First-principles data

DFT (LDA) run on A15 Nb₃Te finished: heat of formation = -0.26 eV/atom
HSE12s run on Zr₆PtPd(100) slab [I4/mmm], 11.7 Å film finished: work function Φ = 3.78 eV
DFT (r2SCAN) run on AuInBi [C2/m], substitutional Sn on the Bi site (SnBi), 1 in 8 finished: a = 7.914 Å, length of lattice vector b = 4.570 Å, lattice constant c = 9.122 Å, mean distance between the dopant and its 3 nearest neighbours = 2.874 Å, atomic volume change ΔΩ/Ω0 = -0.556 %
OFR2 run on Ni₂CuAl₅ [P2] finished: calculated bandgap energy = 0.00 eV